Computed values

1T-palladium diselenide in P-3m1, at 1 GPa
functional: rVV10
lowest optical phonon frequency at Γ (imaginary shown as negative): 102.0 1/cm

triclinic I8BrCl3 in P1, -0.75% equibiaxial strain in (100)
functional: r²SCAN+D3(BJ)
lowest optical phonon frequency at Γ (imaginary shown as negative): 13.75 1/cm